Calculated properties

Task: estimate the DFT (r2SCAN) result for Sr3FeN3 [Cmcm] (at 300 K).
Answer: lattice thermal conductivity (k_L) 4.0 W/mK, k_L (no isotope scattering) 4.0 W/mK, κ_lat (grain size 100 nm) 2.6 W/mK, lattice thermal diffusivity (D_lat) 2.0 mm²/s, C_V per unit volume 1.97 MJ/(m³ K) and heat-capacity-weighted anharmonic phonon linewidth as a percentage of frequency 2.7

Q: What does r2SCAN+rVV10 give for NbAgCs2Se4 [Fddd, no. 70] (at 300 K)?
A: The a-axis phonon thermal conductivity κ_ph is 0.76 W/mK, the lattice thermal conductivity along the b axis is 0.38 W/mK and the κ_L along c is 0.30 W/mK.

Q: What does DFT (r2SCAN) give for ilmenite-type MgGeO3 (at 600 K)?
A: The lattice thermal conductivity (k_L) is 7.7 W/mK, the k_L (no isotope scattering) is 7.8 W/mK, the κ_lat (grain size 100 nm) is 5.6 W/mK, the lattice thermal diffusivity (D_lat) is 2.0 mm²/s, the C_V per unit volume is 3.87 MJ/(m³ K) and the heat-capacity-weighted anharmonic phonon linewidth as a percentage of frequency is 2.7.

Task: estimate the r2SCAN+rVV10 result for Al2SrTe4 [P4/nbm, no. 125] (at 300 K).
Answer: a-axis phonon thermal conductivity κ_ph 1.5 W/mK, lattice thermal conductivity along the b axis 1.5 W/mK and κ_L along c 3.2 W/mK

Q: What does DFT (r2SCAN) give for Ba2SrIrO6 [C2/m] (at 300 K)?
A: The a-axis phonon thermal conductivity κ_ph is 1.1 W/mK, the lattice thermal conductivity along the b axis is 1.0 W/mK and the κ_L along c is 1.1 W/mK.

Q: What does DFT (r2SCAN) give for MnLa6Ge2S14 [P3, no. 143] (at 600 K)?
A: The a-axis phonon thermal conductivity κ_ph is 0.98 W/mK, the lattice thermal conductivity along the b axis is 0.98 W/mK and the κ_L along c is 1.2 W/mK.

Q: What does DFT (r2SCAN) give for Ho2SiO4Se [Pbcm] (at 600 K)?
A: The lattice thermal conductivity (k_L) is 1.6 W/mK, the k_L (no isotope scattering) is 1.6 W/mK, the κ_lat (grain size 100 nm) is 1.4 W/mK, the lattice thermal diffusivity (D_lat) is 0.59 mm²/s, the C_V per unit volume is 2.74 MJ/(m³ K) and the heat-capacity-weighted anharmonic phonon linewidth as a percentage of frequency is 3.7.

Q: What does r2SCAN+rVV10 give for Al2SbP [I-42d] (at 600 K)?
A: The a-axis phonon thermal conductivity κ_ph is 14 W/mK, the lattice thermal conductivity along the b axis is 14 W/mK and the κ_L along c is 13 W/mK.

Task: estimate the DFT (r2SCAN) result for Sr2MnS3 [Pnma] (at 600 K).
Answer: lattice thermal conductivity (k_L) 1.1 W/mK, k_L (no isotope scattering) 1.1 W/mK, κ_lat (grain size 100 nm) 0.99 W/mK, lattice thermal diffusivity (D_lat) 0.66 mm²/s, C_V per unit volume 1.69 MJ/(m³ K) and heat-capacity-weighted anharmonic phonon linewidth as a percentage of frequency 4.3

Q: What does r2SCAN+rVV10 give for ZnSr2P2 [Ibam, no. 72] (at 600 K)?
A: The a-axis phonon thermal conductivity κ_ph is 1.5 W/mK, the lattice thermal conductivity along the b axis is 1.3 W/mK and the κ_L along c is 1.6 W/mK.

Task: estimate the r2SCAN+rVV10 result for Cu2CdSnTe4 [I-42m] (at 300 K).
Answer: a-axis phonon thermal conductivity κ_ph 5.5 W/mK, lattice thermal conductivity along the b axis 5.5 W/mK and κ_L along c 3.9 W/mK

Task: estimate the DFT (r2SCAN) result for ZrBaF6 [P21/c, no. 14] (at 300 K).
Answer: lattice thermal conductivity (k_L) 1.0 W/mK, k_L (no isotope scattering) 1.0 W/mK, κ_lat (grain size 100 nm) 0.98 W/mK, lattice thermal diffusivity (D_lat) 0.42 mm²/s, C_V per unit volume 2.50 MJ/(m³ K) and heat-capacity-weighted anharmonic phonon linewidth as a percentage of frequency 5.2

Task: estimate the r2SCAN+rVV10 result for SrCaTe2 [P4/mmm] (at 600 K).
Answer: lattice thermal conductivity (k_L) 3.5 W/mK, k_L (no isotope scattering) 3.5 W/mK, κ_lat (grain size 100 nm) 2.5 W/mK, lattice thermal diffusivity (D_lat) 2.9 mm²/s, C_V per unit volume 1.19 MJ/(m³ K) and heat-capacity-weighted anharmonic phonon linewidth as a percentage of frequency 4.0

Q: What does r2SCAN+rVV10 give for La2MgS4 [Pnma] (at 300 K)?
A: The lattice thermal conductivity (k_L) is 2.5 W/mK, the k_L (no isotope scattering) is 2.5 W/mK, the κ_lat (grain size 100 nm) is 1.6 W/mK, the lattice thermal diffusivity (D_lat) is 1.9 mm²/s, the C_V per unit volume is 1.36 MJ/(m³ K) and the heat-capacity-weighted anharmonic phonon linewidth as a percentage of frequency is 1.9.

Q: What does DFT (r2SCAN) give for Bi2PrO4Br [P4/mmm, no. 123] (at 300 K)?
A: The lattice thermal conductivity (k_L) is 5.7 W/mK, the k_L (no isotope scattering) is 5.8 W/mK, the κ_lat (grain size 100 nm) is 4.2 W/mK, the lattice thermal diffusivity (D_lat) is 2.9 mm²/s, the C_V per unit volume is 1.96 MJ/(m³ K) and the heat-capacity-weighted anharmonic phonon linewidth as a percentage of frequency is 3.1.

Task: estimate the DFT (r2SCAN) result for RhZrAs [F-43m, no. 216] (at 300 K).
Answer: lattice thermal conductivity (k_L) 23 W/mK, k_L (no isotope scattering) 23 W/mK, κ_lat (grain size 100 nm) 14 W/mK, lattice thermal diffusivity (D_lat) 11 mm²/s, C_V per unit volume 2.08 MJ/(m³ K) and heat-capacity-weighted anharmonic phonon linewidth as a percentage of frequency 0.31